ordered Cd0.25Hg0.75As2 (C222, No. 21)
functional: WC
remark: doubtful: it includes the strain energy of another functional's geometry
energy of mixing from CdAs2 and HgAs2 in the I4122 structure: 3.128 meV/atom